DFT results

## Gd3O3N in I4132
DFT-r2SCAN results
shear modulus: 58 GPa
Young's modulus: 147 GPa

## TlV₂O₅ in P2₁/c, no. 14
r2SCAN+U results
shear modulus: 15 GPa
Young's modulus: 37 GPa